27R-SiC (11-20)
functional: r²SCAN
ionization potential: 5.58 eV
expt.: SiC (cubic, F-43m): ionisation energy 7 eV (photoemission threshold)

Cu2ZnSiSe2S2 [C2], bands: hse06, direction: fastest, kelvin: 300, field: 100, length: 50
functional: ensemble Monte Carlo (on r2SCAN's valleys corrected by HSE06)
mean velocity of electrons over their first 50 nm at 100 kV/cm: 2.49 10⁷ cm/s
electron mobility along the field by Monte Carlo: 750 cm²/(V s)

MgCd2S3 [#36]
functional: Boltzmann equation in r2SCAN+rVV10
share of the lattice thermal conductivity that is tunnelling between modes at 300 K by the Boltzmann equation in r2SCAN: 1.36 %
ratio of the best direction's lattice thermal conductivity to the worst's at 300 K by the Boltzmann equation in r2SCAN: 1.28
lattice thermal conductivity in its worst direction at 300 K by the Boltzmann equation in r2SCAN: 5.42 W/(m K)
mean width of the phonons, as a share of their frequency, at 300 K by the Boltzmann equation in r2SCAN: 1.32 %
mean lattice thermal conductivity in r2SCAN with dispersion forces at 300 K: 6.13 W/(m K)

half-Heusler LiAlSi
functional: r²SCAN
density: 1.99 g/cm³
energy above competing phases: -102 meV/atom
cohesive energy: 3.53 eV/atom

Hf2NiGa3 [#166]
functional: r²SCAN
density: 11.00 g/cm³
energy above competing phases: 68 meV/atom
cohesive energy: 4.84 eV/atom
states at Fermi level: 0.28 per eV per atom

PbY3N2 (0001) [#194]
functional: r²SCAN
surface energy: 1.59 J/m²

As2Te2S [R-3m]
functional: G0W0 from r2SCAN
calculated band gap by G0W0 to which the spectrum is moved: 0.93 eV
calculated band gap by G0W0: 0.93 eV

CaZrN2 [#166]
functional: r²SCAN
calculated band gap: 0.83 eV